{"formula": "BaPdAg₂In₄", "sg": "No. 166", "case": "Cu atom occupying a Pd lattice site, 1 in 4", "xc": "hybrid DFT (HSE06)", "substitution energy [eV]": 1.46}
{"formula": "LaRhAl₅", "sg": "No. 123", "case": "Zn atom occupying an Al lattice site (3-fold site), 1 in 20", "xc": "DFT (PBEsol)", "density of states within about 0.4 eV of the Fermi level [states/eV per atom]": 0.304}